Computed values

Within PET-OMAD-S (machine-learned potential), Sc$_2$RuCu in Fm$\bar{3}$m, cubic is found to have a bulk modulus of 119 GPa.
Within r²SCAN, MgHf$_4$N$_5$ in Immm, orthorhombic (constrained to the MgTi$_4$N$_5$ lattice) is found to have a bulk modulus of 503 GPa.
Within HISS, lanthanum monogermanide in Cmcm, orthorhombic is found to have a bulk modulus of 72 GPa.
Within MACE-MPA-0 (machine-learned potential), VIrCoNi in Pmmm, orthorhombic is found to have a bulk modulus of 263 GPa.
magnesium orthogermanate in I$\bar{4}$2d, tetragonal was studied in PBEsol (remark: doubtful), where its bulk modulus equals 65 GPa. Experiment gives Mg2GeO4 (phase not stated) a bulk modulus of 179 GPa.
Within MACE-MPA-0 (machine-learned potential), MnNi$_5$ in Cmmm, orthorhombic is found to have a bulk modulus of 184 GPa.
Zr5Cu3 in P4/mmm was studied in MACE-MPA-0 (machine-learned potential), where its bulk modulus equals 105 GPa.
Within MACE-MPA-0 (machine-learned potential), Lu$_6$CN$_2$ in C2/m, monoclinic is found to have a bulk modulus of 88 GPa.